Simulation summary

IrPd5Si3 in #119 was studied in HSE06 hybrid DFT, where its B_0 equals 190 GPa.

CoRh4 in #87 was studied in r2SCAN meta-GGA, where its B_0 equals 249 GPa.

Within DFT (PBEsol), In3BAs2Sb2 in #25 is found to have a B_0 of 57 GPa.

Within PET-OMAD-S (machine-learned potential), NaGeSb in P63mc is found to have a B_0 of 28 GPa.

Within DFT-LDA, cubic CsCdCl3 is found to have a B_0 of 42 GPa.

Within PET-OMat-S (machine-learned potential), CaRhFeAsP in Imm2 is found to have a B_0 of 66 GPa.

Within CHGNet 0.3.0 (machine-learned potential), MnP-type WP is found to have a B_0 of 159 GPa.

LiRhSi2 in #11 was studied in PET-OMat-S (machine-learned potential) (remark: doubtful), where its B_0 equals 89 GPa.

Ti5Ru3Ga2 in #156 was studied in PET-OMat-S (machine-learned potential), where its B_0 equals 135 GPa.

Sn3Ge7C6 in R3m was studied in MACE-MPA-0 (machine-learned potential), where its B_0 equals 93 GPa.

Within DFT (PBEsol), Pt7Ni in #225 is found to have a B_0 of 278 GPa.

Within DFT (PBEsol), Cr2MoCo5 in #65 is found to have a B_0 of 285 GPa.

LiNbRuGe in F-43m (on the lattice of LiNbRuSi) was studied in GAM, where its B_0 equals 216 GPa.

Cu5O8 in #216 was studied in PET-OMat-S (machine-learned potential), where its B_0 equals 112 GPa.

Sn2TiSSe5 in #156 was studied in DFT-LDA, where its B_0 equals 38 GPa.

Within MEAM (force field), Mn4Fe3Ni in #139 is found to have a B_0 of 155 GPa.

LaCo2Zn2 in #139 was studied in MACE-MPA-0 (machine-learned potential), where its B_0 equals 86 GPa.

Within PET-OMat-S (machine-learned potential), MnRu3Ge4 in #146 is found to have a B_0 of 147 GPa.

YInIr2O7 in #74 was studied in r2SCAN meta-GGA, where its B_0 equals 218 GPa.

GeSi4C4Sn in #8 was studied in PET-MAD-S 1.6 (machine-learned potential), where its B_0 equals 162 GPa.

Within SevenNet-l3i5 (machine-learned potential), TlGaF6 in #148 is found to have a B_0 of 27 GPa.

Within MACE-MPA-0 (machine-learned potential), TiOF2 in #123 is found to have a B_0 of 133 GPa.

Within r2SCAN meta-GGA, K2AgAuTe2 in #187 is found to have a B_0 of 29 GPa.

Cu4In3Bi in C2/m was studied in PET-MAD-S 1.6 (machine-learned potential), where its B_0 equals 77 GPa.